[hybrid DFT (HSE06)] an O vacancy with added N near the interface of amorphous HfO2 on amorphous InGaZn4O7, 0.6 Å into the amorphous InGaZn4O7 from interface 1 (remark: one site in one model; a metastable level; the glass itself may hold the carrier; this method missed its lab check): transition level above valence band of amorphous InGaZn4O7 (+1/0) = 1.80 eV, transition level above valence band of amorphous InGaZn4O7 (0/-1) = 1.63 eV